First-principles data

| Compound | Case | Functional | Remark | Result |
|---|---|---|---|---|
| a shorted capacitor of polar (Pca21) Hf0.5Zr0.5O2 (111) between Rh(111) electrodes | 6 cation planes thick, ordered alloy, fcc Rh strained to fit the film, abrupt single-domain model, polarization counted from cubic fluorite, polarized from bottom to top, with one O vacancy just above cation plane 5 from the bottom (by its place in the cubic fluorite), on a site that is threefold in the bulk, one per 45 Å², neutral cell, planes counted from the interface that the polarization points away from | r²SCAN+rVV10 | not checked against measurements; the defect is spread over several sites | PDOS of cation plane 1 at the Fermi level 0.050 per eV per cation; PDOS of cation plane 2 at the Fermi level 0.0032 per eV per cation; PDOS of cation plane 3 at the Fermi level 0.00017 per eV per cation; PDOS of cation plane 4 at the Fermi level 0.00031 per eV per cation; PDOS of cation plane 5 at the Fermi level 0.0045 per eV per cation; PDOS of cation plane 6 at the Fermi level 0.089 per eV per cation |
| dissociative electron ionisation of an isolated CHFClI molecule giving neutral CHFCl, I⁺ and 2 outgoing electrons | - | r²SCAN-D4//ωB97X-D3(BJ) | - | thermochemical threshold Eth(0 K) 12.32 eV |
| gaseous V(vinyl)Cl3 | name: trichloro(vinyl)vanadium | ωB97M-V//ωB97X-D3(BJ) | - | V 3d contribution to the orbital occupied by the extra electron at the optimized anion geometry 77 %; Cl 3p contribution to the orbital occupied by the extra electron at the optimized anion geometry 16 %; C 2p contribution to the orbital occupied by the extra electron at the optimized anion geometry 5 %; r_rms of the extra electron's orbital in the relaxed anion 1.4 Å |
| a-In-Ga-O (cation ratio In:Ga = 1:1) | O atom (bonded to 3 Ga at 1.87 to 2.18 Å), defect-free quenched configuration #2 | r²SCAN with semicore states | such values missed their lab check; a learned potential made the glass | NQCC C_Q for ¹⁷O 6.63 MHz |